Computed values

When a Zn atom (bonded to 4 O; 3.59 Å from the defect) at an O vacancy holding one H (charge +1; as H on metal; the missing O was bonded to 1 In, 1 Ga and 1 Zn; nearest metals In at 2.1 Å, Zn at 2.4 Å, Ga at 3.3 Å, In at 3.5 Å and Zn at 3.7 Å) in InGaZnO4 in a low-density amorphous state at 5.24 g/cm³ is calculated with LAK on r2SCAN geometries (remark: such values missed their lab check; a learned potential made the glass; includes a lasting rearrangement of the glass), the quadrupole coupling C_Q of ⁶⁷Zn is -31.3 MHz.